* Mg2Ge2P3N in C2: DFT-PBEsol isotropic shear modulus μ (Hill approximation) 34.90 GPa, Young's modulus (Voigt–Reuss–Hill average) 91.51 GPa, maximum zone-centre vibrational frequency of the computational cell 594.3 cm-1, ΔE_mix vs. I-42d MgGeP2 and I-42d MgGeN2 63.22 meV atom⁻¹, polycrystalline Poisson's ratio ν (Hill average) 0.311, longitudinal wave speed c_L in a polycrystal 6.178 km s⁻¹
* Zr3Bi2 in R-3m, fixed Ti3Bi2 cell: PET-OMat-S (machine-learned potential) lowest Γ-point phonon frequency excluding acoustic modes (imaginary reported as negative) 44.97 cm-1
* SrNiBr6 in R-3m: PET-MAD-S 1.6 (machine-learned potential) (remark: without LO-TO splitting) highest Γ-point phonon frequency 274 cm-1
* ZrVWSi6 in Fmm2: HSE12s N(E) within ~0.2 eV of E_F 0.202 states/eV per atom